DFT results

r2SCAN meta-GGA predicts that Bi6GaO12 (space group R-3, rhombohedral) has a Bi-site Vzz of 15.4 ×10²¹ V/m², a Bi quadrupolar asymmetry parameter ηQ of 0.74, a Bi quadrupolar coupling constant CQ (absolute value) of 157 MHz, a Bi NQR frequency ν_NQR (highest line) of 25.0 MHz, a Ga-site Vzz of 2.20 ×10²¹ V/m² and a Ga quadrupolar asymmetry parameter ηQ of 0.00. r2SCAN meta-GGA gives K2PaIr3O12 (space group C2, monoclinic) a mean net atomic charge of K from Bader analysis of 0.92 e, a mean net atomic charge of Pa from Bader analysis of 2.98 e, a mean net atomic charge of Ir from Bader analysis of 2.30 e and a mean net atomic charge of O from Bader analysis of -0.97 e. HSE06 hybrid DFT gives Sr2AmTaO6 (space group P2_1/c, monoclinic) a theoretical band gap of 3.0 eV. r2SCAN+rVV10 predicts that RbZnAuSe2 (space group Cmme) has an E_hull of 9 meV/atom, an E_coh of 3.17 eV per atom, a calculated density of 6.25 g/cc and a DFT+SOC formation energy of -0.811 eV per atom. r2SCAN meta-GGA predicts that Y2Pt3ZnAl4 (space group P-4m2, tetragonal) has a real part of the dielectric function at 633 nm of -11 and an imaginary part of the relative permittivity at 633 nm of 12. r2SCAN meta-GGA predicts that CeFeSiN (space group P4/nmm) has a Drude plasma frequency of 2.23 eV, a √⟨v_F²⟩ of 1.90 ×10⁵ m/s, a figure of merit ρ0λ of 24.2 ×10⁻¹⁶ Ω m², a minimum plasma frequency of 1.66 eV, a largest principal plasma frequency of 2.47 eV and a ρλ along the most favorable axis of 19.3 ×10⁻¹⁶ Ω m². r2SCAN+rVV10 predicts that Tl2UPu2S6 (space group C2/m) has a mean atomic volume of 29 Å³ per atom. r2SCAN+rVV10 predicts that RbKMg2P2 (space group P4mm) has a mean atomic volume of 26 Å³ per atom. r2SCAN meta-GGA gives La4Co2Cu (space group Cmcm, orthorhombic) a Cu quadrupolar coupling constant CQ (absolute value) of 7.37 MHz and a Cu NQR frequency ν_NQR (highest line) of 3.90 MHz. r2SCAN meta-GGA gives Mn2Co5GeB2 (space group P4/mbm, tetragonal) a dNN(Co–B) of 2.01 Å, a dNN(Co–Ge) of 2.39 Å and a dNN(Mn–B) of 2.41 Å. r2SCAN+rVV10 predicts that Pd2Se3S (space group C2/m) has an elastic constant C46 of 7.4 GPa. r2SCAN+rVV10 gives BiInSe2 (space group R-3m, rhombohedral) a 6s-projected electron count per Bi site in the occupied bands of 2.0, an occupied Bi 6s band centre relative to EF of -11.14 eV, a 6p-projected electron count per Bi site in the occupied bands of 2.4, a 5s-projected electron count per In site in the occupied bands of 1.7, an occupied In 5s band centre relative to EF of -3.84 eV and a 5p-projected electron count per In site in the occupied bands of 1.2. r2SCAN meta-GGA predicts that V2CuAu (space group P4mm) has a mean atomic volume of 14 Å³ per atom. r2SCAN meta-GGA predicts that Ba2(O2)F6 (space group P-1, triclinic) has an incompressibility of 39 GPa. r2SCAN meta-GGA gives Eu(OH)Br (space group C2/m, monoclinic) an effective mass of holes in the b direction of 50 m₀. r2SCAN+U predicts that MgAlCrO4 spinel (space group Imma, orthorhombic) has an electron effective mass along [010] of 1.1 m₀, an effective electron mass in the c direction of 2.1 m₀ and a me* along a of 2.1 m₀. r2SCAN meta-GGA gives CaCu2F6 (space group I4/mmm, tetragonal) a G of 19.2 GPa, a modulus of elasticity in tension of 53.9 GPa, a Poisson's ratio ν of 0.40, a calculated density of 4.24 g/cc, a bulk modulus B of 90.4 GPa and a universal anisotropy index A^U of 9.8. r2SCAN meta-GGA predicts that Tm2Ni2Sn (space group P4/mbm, tetragonal) has a NN Ni–Ni separation of 2.48 Å, a dNN(Tm–Ni) of 2.77 Å and a dNN(Ni–Sn) of 2.88 Å. r2SCAN meta-GGA predicts that Sr6ZnRu2O12 (space group C2/m, monoclinic) has a critical temperature for antiferromagnetic order of 79 K, a mean-field transition temperature TMF of 377 K, a ΘCW of -419 K, a total magnon bandwidth W_mag of 67 meV, a max. magnon speed of 28 km s⁻¹ and a minimum spin-wave velocity of 1.7 km s⁻¹. r2SCAN+SOC predicts that Ta2MnCo3 (space group R-3m, rhombohedral) has a MAE per unit volume of -14.1 MJ/m³, a magneto-crystalline anisotropy energy E_MCA of -1.7 meV per magnetic atom and a net spin magnetization of 0.57 T. r2SCAN+U+rVV10 gives MnF4 (manganese tetrafluoride) (space group P2_1/c, monoclinic) an elastic constant C11 of 37.3 GPa, an elastic constant C12 of 10.5 GPa, an elastic constant C13 of 16.3 GPa, an elastic constant C22 of 47.9 GPa, an elastic constant C23 of 21.8 GPa and an elastic constant C33 of 96.9 GPa. HSE06 hybrid DFT predicts that Ba3Al2Sn4 (space group C2/m, monoclinic) has a theoretical electronic band gap Eg with SOC included of 0.00 eV. r2SCAN meta-GGA predicts that La7Os4C9 (space group C2/m, monoclinic) has a G of 47.7 GPa, a modulus of elasticity in tension of 125 GPa, a Poisson's ratio ν of 0.31, a calculated density of 8.35 g/cc, a bulk modulus B of 108 GPa and a universal anisotropy index A^U of 1.4. r2SCAN meta-GGA gives VRu2Ir (space group P1, triclinic) a mean atomic volume of 14 Å³ per atom.